First-principles data

Calculations on the gas-phase dissociative electron attachment e⁻ + Mo(NtBu)2(OH)2 → Mo(NtBu)2(OH)⁻ + OH with B2GP-PLYP-D3(BJ)//ωB97X-D3(BJ) (remark: not checked against measurements) yield a thermochemical threshold energy at 0 K of 3.27 eV.
With B2GP-PLYP-D3(BJ)//ωB97X-D3(BJ), we obtain for the gas-phase ion-pair formation e⁻ + SnMeBr → SnBr⁺ + CH3⁻ + e⁻ (remark: not checked against measurements) a thermochemical threshold energy at 0 K of 9.39 eV.
With r2SCAN-D4//ωB97X-D3(BJ), we obtain for gas-phase negative ion formation via e⁻ + AlH2Cl → AlHCl + H⁻ (remark: not checked against measurements) a thermochemical threshold energy at 0 K of 2.70 eV.
With CCSD(T)//ωB97X-D3(BJ), we obtain for the gas-phase dissociative electron attachment e⁻ + InMe2Et → InMe2 + C2H5⁻ (remark: not checked against measurements) a thermochemical threshold energy at 0 K of 2.74 eV.
With CCSD(T)//ωB97X-D3(BJ), we obtain for the gas-phase dissociative electron attachment e⁻ + GeH3Br → GeH2Br⁻ + H (remark: not checked against measurements) a thermochemical threshold energy at 0 K of 1.10 eV.
Calculations on the gas-phase dissociative electron attachment e⁻ + TaMeCl4 → TaCl4⁻ + CH3 with B2GP-PLYP-D3(BJ)//ωB97X-D3(BJ) (remark: not checked against measurements; a ground state's spin is unsure) yield a thermochemical threshold energy at 0 K of 0.64 eV.
Calculations on the EI fragmentation FeI(CO)3 + e⁻ → [CO]⁺ + FeI(CO)2 + 2e⁻ (gas phase) with r2SCAN-D4//ωB97X-D3(BJ) (remark: not checked against measurements; a ground state's spin is unsure) yield a thermochemical threshold energy at 0 K of 15.27 eV.
With B2GP-PLYP-D3(BJ)//ωB97X-D3(BJ), we obtain for Cl-atom loss on electron ionization of gaseous TiF2Cl2 (products: TiF2Cl⁺ + Cl + 2 e⁻) (remark: not checked against measurements) a thermochemical threshold energy at 0 K of 13.19 eV.
Calculations on the gas-phase dissociative ionization e⁻ + TiH2F → TiH2 + F⁺ + 2 e⁻ with r2SCAN-D4//ωB97X-D3(BJ) (remark: not checked against measurements) yield a thermochemical threshold energy at 0 K of 23.90 eV.
With PBE0-D3(BJ)//ωB97X-D3(BJ), we obtain for the gas-phase ion-pair formation e⁻ + GaMe2(nBu) → GaMe(nBu)⁺ + CH3⁻ + e⁻ (remark: not checked against measurements) a thermochemical threshold energy at 0 K of 8.73 eV.
With ωB97M-V//ωB97X-D3(BJ), we obtain for the gas-phase reaction e + CH2OH → HOCH + H⁺ + 2e (parent molecule: hydroxymethyl radical) (remark: not checked against measurements) a thermochemical threshold energy at 0 K of 16.89 eV.
With PBE0-D3(BJ)//ωB97X-D3(BJ), we obtain for the gas-phase dissociative ionization e⁻ + MnBr(CO)3 → Mn(CO)3 + Br⁺ + 2 e⁻ (remark: not checked against measurements) a thermochemical threshold energy at 0 K of 15.12 eV.